DFT results

Crystal & Symmetry & System & Theory & Remark & Formation enthalpy [eV/atom] & experimental value \\
\hline
Li$_2$CdSnGe$_2$ & R3m & - & DFT-PBEsol & - & -0.2 & - \\
Mo$_6$IrPt & Pm$\bar{3}$ & - & PET-OMat-S (machine-learned potential) & - & -0.1 & - \\
Cd2SSe & P4/mmm & - & DFT-PBEsol & - & -0.5 & - \\
Hf$_2$Si$_2$PI & P4mm & - & r2SCAN+SOC & doubtful: it includes the strain energy of another functional's geometry & -0.7 & - \\
AlSb & Cm & started as P1 & DFT (LDA) & doubtful: it includes the strain energy of another functional's geometry & 0.1 & AlSb (cubic, F-43m): formation enthalpy = -50.2 kJ/mol (298 K) \\
HfSnS$_4$ & Cmmm & - & DFT-PBE & - & -0.8 & - \\
Cd5MgTe6 & C2/m & - & DFT-r2SCAN & - & -0.5 & - \\
HfC & P63/mmc & started as wurtzite & PET-MAD-S 1.6 (machine-learned potential) & - & -0.9 & HfC (Fm-3m): formation enthalpy = -52.3 kcal/mol (298 K) \\
cubic SrSnO$_3$ & - & - & RPBE & doubtful: it includes the strain energy of another functional's geometry & -2.0 & - \\
HfZrTi$_2$Si$_8$ & Cm & - & DFT-PBE & - & -0.6 & - \\
ScVSiGe & Pmc21 & - & DFT-PBEsol & - & -0.5 & - \\
InB$_5$N$_5$P & Cm & - & PBE+D3(BJ) & - & -0.8 & - \\